Co6 Mo1 Nb1 [P-6m2, hexagonal], -2.25% uniaxial deformation along [0001], cell otherwise fixed by LDA (VWN) (remark: doubtful) => mean density of states in a window of roughly ±0.2 eV centred on E_F 1.006 states/eV per atom, largest single-site spin moment (m_max) 0.000 Bohr magnetons
ordered MoS0.5Se1.5 [P-3m1, trigonal], P-3m1 chemical order, 5% hetero-pairs by PBE (remark: doubtful: it includes the strain energy of another functional's geometry) => E_f -0.71 eV/atom
Ga2 Mn1 O6 Pb1 [R-3, rhombohedral], pressure: 3 GPa by r2SCAN => magnetic moment per atom 0.30 μ_B/atom
ordered InTe0.25Se0.5S0.25, 2D sheet by PBE+D4 => hole conductivity effective mass (directional harmonic mean) 0.249 m_0
ordered Sn0.25Si0.75O2 [C2/m, monoclinic] by GW (G0W0 from PBE) => theoretical band gap 5.85 eV
ordered CdSe0.5Te0.5 [R3m, rhombohedral] by PBE => E_f -0.50 eV/atom
Fe2 Ni2 Pt3 Rh1 [Cmmm, orthorhombic] by SevenNet-0 (machine-learned potential) => G_VRH 72.91 GPa, Hill-averaged Young's modulus 192.2 GPa, ν_H 0.318, longitudinal sound velocity v_l (polycrystalline) 4.366 km s⁻¹, aggregate shear-wave velocity V_S 2.255 km s⁻¹, θ_D from elastic constants 317.4 K
La1 Ni1 P1 [P63/mmc, hexagonal] by PBE => theoretical band gap on the k-point mesh, which may exceed the true gap (0 if below 0.1 eV) 0.00 eV